First-principles data

At the r2SCAN level, the Be–C complex (Be_Al–C_N) in 2H-AlN (minimum-energy configuration at every charge state) (remark: not checked against measurements) shows a relaxation volume in charge state -1 with the Fermi level at the valence band maximum of 0.5 Å^3, a relaxation volume for q = -1, EF at the CBM of -6.2 Å^3, a slope of defect formation energy vs. (001) biaxial tensile strain, charge state -1, Fermi level at VBM of -134 meV/% and a strain sensitivity of the charged-state formation energy at the VBM, q = -1, uniaxial tensile stress along [100], signed per unit tensile strain of -48 meV/%.
At the HSEsol level, La incorporated on the Al sublattice (La_Al) in α-Al₂O₃ (minimum-energy configuration at every charge state) (remark: not checked against measurements) shows a relaxation volume in charge state +1 with the Fermi level at the valence band maximum of 17.8 Å^3 and a relaxation volume for q = +1, EF at the CBM of 25.8 Å^3.